First-principles data

crystal	symmetry	functional	remark	formation energy [eV per atom]
cubic Cd2 Co1 O6 Te1	Fm-3m	GGA-PBE	doubtful	-0.66